A Ga atom (bonded to 4 O at 1.81 to 1.87 Å) in a-InGaZnO4 (low density, 5.24 g/cc) (no defects, quench #7) was studied in DFT (r2SCAN) (remark: such values missed their lab check; a learned potential made the glass), where its quadrupole coupling C_Q of ⁷¹Ga equals -17.1 MHz and its field-gradient asymmetry η equals 0.88.